Simulation summary

Sr2HfPbO6 [P21/c], (010) surface, 5.9 Å film by GGA-PBEsol -> electron affinity (EA) 3.35 eV
(112̄0)-oriented KRhSe₂ surface [R3̄m, no. 166], thickness t = 9.6 Å by PET-MAD-S 1.6 (machine-learned potential) -> specific surface energy 0.76 J m⁻²
Sc₃In₂Al₃N₈ [P3m1, no. 156], Lu on the Sc site (LuSc) (site 2 of 3), 8.33% Lu doping by r²SCANh+SOC -> calculated largest gap near E_F 2.429 eV, calculated energy of the lowest unoccupied state relative to the highest occupied state 2.429 eV
W2MoSiC4 [P3m1], (11-20) surface, 4.7 Å film by SevenNet-l3i5 (machine-learned potential) -> specific surface energy 2.19 J m⁻²
Hf2SSe3, sheet by r²SCAN -> a 3.745 Å, cell parameter along the b axis 12.95 Å, out-of-plane distance between the outermost atoms 3.263 Å
(010)-oriented La₃RuTe surface [C2/m, no. 12], thickness t = 6.5 Å by GGA-PBEsol -> work function φ 2.92 eV
ThAsS [P4/nmm], (101) surface, 14.3 Å film by GGA-PBEsol -> average DOS within approximately ±0.2 eV of the Fermi level 0.420 states/eV per atom
YbGa₂Al₂ [I4/mmm, no. 139] by r²SCAN+SOC -> E_f -0.43 eV atom⁻¹
TiPt₂S₅Se [P3m1, no. 156], As on the Se site (AsSe), 1 out of 4 by r²SCAN+D3(BJ) -> energy of substitution 1.71 eV
(100)-oriented Ba₂Ag₃Se₂S₂ surface [I4/mmm, no. 139], thickness t = 9.5 Å by r²SCAN -> average DOS within approximately ±0.2 eV of the Fermi level 0.282 states/eV per atom
Pd2GeO6 [C2/m], sheet, 3 layers by r²SCAN+D3(BJ) -> effective mass of electrons 1.03 m₀
SnSSe [P6₃mc, no. 186], two-dimensional crystal, 1L nanosheet by PBE0@PBE (remark: doubtful) -> electron affinity (EA) 4.82 eV